Mn2Fe2Ni2GaAl (space group P-4m2) / r2SCAN / V_zz(Ga): 0.76 ×10²¹ V/m² / Ga-site field-gradient asymmetry parameter: 0.58 / magnitude of e²qQ/h at the Ga site: 3.15 MHz / highest-frequency Ga NQR line: 1.66 MHz / V_zz(Al): 0.11 ×10²¹ V/m² / Al-site field-gradient asymmetry parameter: 0.69
Pt2ZrO6 (space group P-31m) / r2SCAN / V_zz(Zr): -1.08 ×10²¹ V/m² / Zr-site field-gradient asymmetry parameter: 0.00 / magnitude of e²qQ/h at the Zr site: 4.58 MHz / highest-frequency Zr NQR line: 1.38 MHz / V_zz(O): -13.7 ×10²¹ V/m² / O-site field-gradient asymmetry parameter: 0.30
K3Fe2H9 (space group P6_3/mmc) / r2SCAN / V_zz(Fe): 4.98 ×10²¹ V/m² / Fe-site field-gradient asymmetry parameter: 0.86
K2YPuO6 (space group Fm-3m) / r2SCAN+U / V_zz(K): 0.00 ×10²¹ V/m² / V_zz(Y): -0.005 ×10²¹ V/m² / Y-site field-gradient asymmetry parameter: 0.00 / V_zz(Pu): 0.00 ×10²¹ V/m² / V_zz(O): 4.85 ×10²¹ V/m² / O-site field-gradient asymmetry parameter: 0.00
Na3Ba(O2)4 (space group I4/mmm) / r2SCAN / V_zz(Ba): 6.65 ×10²¹ V/m² / Ba-site field-gradient asymmetry parameter: 0.00 / magnitude of e²qQ/h at the Ba site: 38.0 MHz / highest-frequency Ba NQR line: 19.0 MHz / V_zz(O): 24.6 ×10²¹ V/m² / O-site field-gradient asymmetry parameter: 0.14
Mn3Co2RuAs3 (space group Amm2) / r2SCAN / V_zz(Co): -2.98 ×10²¹ V/m² / Co-site field-gradient asymmetry parameter: 0.45 / magnitude of e²qQ/h at the Co site: 30.3 MHz / highest-frequency Co NQR line: 6.35 MHz / V_zz(Ru): 1.17 ×10²¹ V/m² / Ru-site field-gradient asymmetry parameter: 0.31
YAl2Ge2 (space group P-3m1) / r2SCAN / V_zz(Ge): -1.66 ×10²¹ V/m² / Ge-site field-gradient asymmetry parameter: 0.00 / magnitude of e²qQ/h at the Ge site: 7.86 MHz / highest-frequency Ge NQR line: 1.31 MHz
InCrVF6 (space group P312) / r2SCAN+U / V_zz(F): 6.78 ×10²¹ V/m² / F-site field-gradient asymmetry parameter: 0.99
V6Mo3Cr (space group P21/m) / r2SCAN / V_zz(Cr): 0.35 ×10²¹ V/m² / Cr-site field-gradient asymmetry parameter: 0.06 / magnitude of e²qQ/h at the Cr site: 1.27 MHz / highest-frequency Cr NQR line: 0.635 MHz
NaAsI4 (space group C2/c) / r2SCAN+rVV10 / V_zz(Na): 0.66 ×10²¹ V/m² / Na-site field-gradient asymmetry parameter: 0.40 / magnitude of e²qQ/h at the Na site: 1.66 MHz / highest-frequency Na NQR line: 0.851 MHz / V_zz(As): 6.46 ×10²¹ V/m² / As-site field-gradient asymmetry parameter: 0.59
Ni6InTe2 (space group I4mm) / r2SCAN / V_zz(In): -1.63 ×10²¹ V/m² / In-site field-gradient asymmetry parameter: 0.00 / magnitude of e²qQ/h at the In site: 30.5 MHz / highest-frequency In NQR line: 5.09 MHz
Ni12RhGe3 (space group P4/mmm) / r2SCAN / V_zz(Rh): -1.47 ×10²¹ V/m² / Rh-site field-gradient asymmetry parameter: 0.00